DFT results

Compound; Space group; System; Functional; Remark; Result
B2S2Se; Cm, monoclinic; -; r²SCAN+rVV10; -; energy of formation -0.28 eV/atom
Ta2AuBe3; P63/mmc; -; r2SCAN meta-GGA; -; volume 12.8 Å³/atom
KNaO4S; P-3m1, trigonal; -; r2SCAN meta-GGA; -; "density 2.72 g/cm³; energy above competing phases 34 meV/atom; cohesive energy 4.30 eV/atom"
RbYZnTe3; Cmcm; -; GGA-PBE; -; "density 4.81 g/cm³; energy above competing phases -7 meV/atom; cohesive energy 3.32 eV/atom"
LiO6Si2Y; C2/c, monoclinic; -; r2SCAN meta-GGA; -; "density 3.58 g/cm³; energy above competing phases 64 meV/atom; cohesive energy 6.35 eV/atom"
FeCo3; Pm-3m; -; r2SCAN meta-GGA; -; bulk modulus 203 GPa
As2OS2; Cm, monoclinic; -; r²SCAN+rVV10; -; "density 3.05 g/cm³; energy above competing phases 128 meV/atom; cohesive energy 3.44 eV/atom"
CdO6V2; Cm, monoclinic; -; HSE06 hybrid DFT; -; calculated least direct gap 3.98 eV
AsAt2IRa3; Pmmm, orthorhombic; -; r2SCAN meta-GGA; -; volume 51.9 Å³/atom
trirutile F6FeLiNi; P4_2nm, tetragonal; -; r2SCAN meta-GGA; -; net moment 0.33 μB/atom
Co2Cs5F12; R3m, rhombohedral; -; r²SCAN+U; -; volume 20.3 Å³/atom
Er5Si3; P6_3/mcm, hexagonal; -; r2SCAN meta-GGA; 4f moments left out; net moment 0.00 μB/atom
zircon-type NdO4V; -; element: Li; r2SCAN meta-GGA; 4f levels left out; "mean binding energy of Li in the voids 1.27 eV per atom; mean voltage on filling with Li 1.27 V; swelling on filling with Li 4.1 %; Li atoms taken up per formula unit 1; energy above rivals once filled with Li 54 meV per atom"
K3NaS2; Ibam, orthorhombic; -; HSEsol; -; energy of formation -1.11 eV/atom
Na3Li5Fe4O12; C2; -; r²SCAN+U; -; volume 9.3 Å³/atom
CoRh; Pm-3m, cubic; -; r2SCAN meta-GGA; -; spin polarisation of the current, negative for the minority spin -3 %